Computed values

Compound & Case & Method & Remark & Reaction energy (to the separated products) [eV] \\
\hline
(0001) surface of ruthenium carrying 1.0 Br per nm² on the terrace & etch step *RuBr + *Br → RuBr2(g) (the Ru is an adatom, and takes Br from the terrace), surface area of 1.01 nm² per cell & RPBE//r2SCAN+rVV10 & not checked against measurements; its electronic state is in doubt; the open-shell product is less sure & 3.64 \\